Computed values

Task: estimate the r2SCAN+rVV10 result for PhSH adsorbed on amorphous SiO2 with 2.1 OSiMe3 and 2.1 OH per nm² (coverage 0.69 per nm², intact) (remark: one small patch, and a learned potential made the glass).
Answer: length of the shortest O-H···S H-bond, measured from the surface H atom to the acceptor 2.23 Å and largest-magnitude change in S-C bond length on adsorption (signed) 0.010 Å

Task: estimate the r2SCAN+rVV10 result for NH₃ on NH-terminated TiN(111), with 1 ML NH in the next-layer N sites (not dissociated, surface concentration 1.08E14 cm-2) (remark: an idealized termination).
Answer: d_min(H···N) for N-H···N hydrogen bonds donated by the surface 2.36 Å and largest-magnitude change in N-H bond length on adsorption (signed) 0.004 Å

Task: estimate the r2SCAN+rVV10 result for SiMe3(OEt) adsorbed on hydroxylated anatase TiO2(001), with 4.7 terminal OH per nm² (not dissociated, surface concentration 0.78E14 cm-2) (remark: the real surface's reconstruction is left out).
Answer: d_min(H···O) for O-H···O hydrogen bonds donated by the surface 1.60 Å, largest-magnitude change in Si-O bond length on adsorption (signed) 0.030 Å, largest-magnitude change in C-O bond length on adsorption (signed) 0.025 Å and largest-magnitude change in Si-C bond length on adsorption (signed) -0.013 Å

Task: estimate the r2SCAN+rVV10 result for aniline adsorbed on β-Si3N4(0001) with 6.0 F and 6.0 NH per nm² (coverage 0.67 per nm², intact).
Answer: d_min(H···N) for N-H···N hydrogen bonds donated by the surface 2.08 Å